binary-encounter-Bethe (BEB) theory on G0W0 levels//ωB97X-D3(BJ) run on gaseous HfCl2(OMe), name: dichloro(methoxo)hafnium (remark: not checked against measurements) finished: total electron-impact ionization cross section at 8 eV = 0.101 Å², total electron-impact ionization cross section at 10 eV = 0.424 Å², total electron-impact ionization cross section at 12 eV = 0.767 Å², total electron-impact ionization cross section at 15 eV = 2.97 Å², total electron-impact ionization cross section at 20 eV = 6.71 Å², total electron-impact ionization cross section at 30 eV = 11.6 Å²